evGW0 gives AgLi3S2 [Ibam, no. 72] a theoretical band gap of 3.80 eV. HSE06 predicts that Br2FLa2N [Ibam, no. 72] has a theoretical band gap of 3.64 eV.